| compound | system | theory | Ti off-centering distance d_off [angstrom] |
|---|---|---|---|
| monoclinic HfO2 | titanium atom occupying a hafnium lattice site (Ti_Hf), zero net charge | r2SCAN meta-GGA | 0.08 |
| monoclinic Ga2O3 | titanium atom occupying a gallium lattice site (Ti_Ga), charge state +1, on the octahedral gallium site | r2SCAN meta-GGA | 0.06 |